compound; space group; case; theory; remark; θD from elastic constants [K]
Gd2GeNi2Sn; P-6m2, no. 187; (1,1) superlattice; PET-OMat-S (machine-learned potential); -; 232.6
Cl2Cu2IRb; P2_1/m, no. 11; -; SevenNet-l3i5 (machine-learned potential); doubtful: it relaxed to a cell whose proportions differ from the given one's by over 8%; 102.5
As2GaH2InRb2; P3m1, no. 156; (1,1) superlattice; PET-OMAD-S (machine-learned potential); -; 231.1
Co2FeNi2Pt; Amm2, no. 38; (1,1) superlattice; PET-OMat-S (machine-learned potential); -; 405.6
C2NbV; Pmmn, no. 59; (2,2) superlattice; GGA-PBEsol; -; 843.7
In2AsP; P4/mmm; 1 + 1 superlattice; r²SCAN; -; 290.4
Rh2S2SiSn; P2_1, no. 4; (2,2) superlattice; MACE-MPA-0 (machine-learned potential); -; 344.6
MgS2Zn; P3m1, no. 156; (2,2) superlattice; HISS; -; 362.9
GaNb3PtTa3; R3, no. 146; (1,1) superlattice; PET-OMAD-S (machine-learned potential); -; 306.4
Zn2SiGeP2Sb2; P1; 1 + 1 superlattice; MACE-MPA-0 (machine-learned potential); -; 282.9
CoTaTi; Fmmm, no. 69; -; MACE-MPA-0 (machine-learned potential); -; 288.6
CoTeS; Pmn21; -; MACE-MPA-0 (machine-learned potential); -; 353.1
Co2Mn; Fmmm, no. 69; -; PET-OMat-S (machine-learned potential); -; 371.2
Pb2PtYb; P4/mmm, no. 123; -; rVV10+SOC; -; 136.0
Al2LaO6Sc; P4/mmm, no. 123; (1,1) superlattice; GGA-PBEsol; -; 738.0
Ni2Pd2TiZr; Cmmm, no. 65; (1,1) superlattice; MACE-MPA-0 (machine-learned potential); -; 324.4